DFT results

| Compound | Case | Theory | Remark | ΔE of fission into supported clusters of size 2 and 2 [eV] |
|---|---|---|---|---|
| Ru 4-mer on Si(111) with a complete CH$_{3}$ termination of one CH$_{3}$ on every top Si atom | lowest form found, unreacted with the surface | HSE06+D3(BJ)//r²SCAN+rVV10 | the same calculation in r2SCAN+rVV10 missed its lab check; a much lower form may have been missed; rests on an intact structure that is metastable against reacting with the surface | 3.84 |